Computed values

At the DFT (r2SCAN) level, the nickel zirconium sulfide Ni3Zr4S8 (Cm) shows a calculated E_g of 0.12 eV.
At the r²SCAN+rVV10 level, PbO-type FeSe shows a site magnetic moment (max.) of 3.05 μB, a magnetic polarization J of 0.00 T and an energy advantage of parallel spin alignment over the best alternative arrangement of -355 meV per magnetic atom.